First-principles data

## Ag2RuO4 (Pnma)
r²SCAN results
average spin moment per Ru atom including induced moments: 1.88 μB

## CuHf2C (No. 63)
r²SCAN results
mean ε2 over 800–2500 nm (interband only, no Drude term): 27

## Mn12O7F17 (No. 1)
r²SCAN+U results
calculated energy band gap: 0.00 eV

## Al3Zn3CuPd2 (No. 189)
r²SCAN results
atomic volume: 14.2 A^3/atom

## Ta2ZrP (No. 63)
r²SCAN results
second-order elastic constant C11: 302 GPa
second-order elastic constant C12: 126 GPa
second-order elastic constant C13: 136 GPa
second-order elastic constant C22: 308 GPa
second-order elastic constant C23: 123 GPa
second-order elastic constant C33: 329 GPa

## TiHfMg (No. 63)
r²SCAN results
avg. Bader charge (Mg): 1.13 e
avg. Bader charge (Hf): -1.23 e
avg. Bader charge (Ti): 0.10 e

## MgSc2La6 (No. 12)
r²SCAN results
atomic volume: 32.8 A^3/atom

## CuIr2Y2 (No. 71)
r²SCAN results
plasma frequency: 3.92 eV
rms band velocity at the Fermi level: 4.50 ×10⁵ m/s
λ × ρ_0: 16.0 ×10⁻¹⁶ Ω m²
minimum plasma frequency: 3.74 eV
maximum Drude plasma frequency: 4.15 eV
resistivity–mean free path product along the best axis: 14.5 ×10⁻¹⁶ Ω m²

## Bi3La3Ca2 (No. 193)
r²SCAN+rVV10 results
product of resistivity and electron mean free path along the least favourable axis: 80.4 ×10⁻¹⁶ Ω m²
spin polarisation of the current: 49 %

## PtBa (No. 63)
r²SCAN results
Fermi-level density of states: 0.084 per eV per atom

## Ga6Au2Ca (No. 123)
r²SCAN results
Fermi-level density of states: 0.41 per eV per atom

## FeNbGe (No. 129)
r²SCAN results
mean ε2 over 800–2500 nm (interband only, no Drude term): 43

## MoSnCa2O6 (No. 14)
HSE results
calculated direct band gap: 1.76 eV

## NiTi(PO4)2 (P21/m)
r²SCAN+U results
E(VB) − E(VB−1) in the spin channel of the valence-band maximum: 0.02 eV

## Sc8Ge3Te4Se (No. 166)
r²SCAN results
reflectance at 450 nm: 37 %
reflectance at 550 nm: 36 %
reflectance at 633 nm: 43 %
reflectance at 650 nm: 44 %

## C12H6CdF2N2O4 (No. 15)
r²SCAN+rVV10 results
remark: elastically unstable
mass density: 2.35 g/cm^3

## BaCu2Se2 (Pnma)
r²SCAN shifted to the HSE06 gap results
static refractive index n(0): 2.83
high-frequency dielectric constant ε_∞: 8.01
589 nm refractive index: 3.24
Δn (long-wavelength limit): 0.189
birefringence Δn at 589 nm: 0.330
lowest photon energy with direct absorption coefficient α_dir ≥ 1 μm⁻¹: 1.76 eV

## Rb2Ag3Cl5 (C2/m)
r²SCAN+rVV10 results
energy separation between the two highest valence bands: 0.09 eV

## Mg2ScLa8 (No. 12)
r²SCAN results
net magnetic moment μ: 0.03 μB per atom

## SnCu2I4 (No. 12)
r²SCAN+rVV10 results
ΔE_f: -0.28 eV per atom

## HfTi2NiPd3As4 (Pm)
r²SCAN results
density of states at the Fermi level with spin-orbit coupling: 0.21 per eV per atom

## Al2Zn3Y3 (No. 63)
r²SCAN results
product of resistivity and electron mean free path along the least favourable axis: 26.0 ×10⁻¹⁶ Ω m²
spin polarisation of the current: 1 %

## HfTiAuIn (P4mm)
r²SCAN results
calculated E_gap with SO coupling: 0.00 eV

## Ga4RuY (No. 51)
r²SCAN results
atomic volume: 17.8 A^3/atom